Computed values

Task: estimate the r²SCAN+rVV10 result for a shorted metal-ferroelectric-metal structure of Pca2_1 Hf0.5Zr0.5O2(111) with Ru(0001) as top and bottom electrodes (6 cation planes thick, ordered alloy, hcp Ru strained to fit the film, abrupt single-domain model, polarization counted from cubic fluorite, polarized from bottom to top, with one O vacancy just under cation plane 2 from the bottom (by its place in the cubic fluorite), on a site that is fourfold in the bulk, one per 45 Å², neutral cell) (remark: not checked against measurements).
Answer: nearest Zr-to-vacancy distance (relaxed) 2.29 angstrom, nearest O-to-vacancy distance (relaxed) 2.22 angstrom and nearest Hf-to-vacancy distance (relaxed) 2.23 angstrom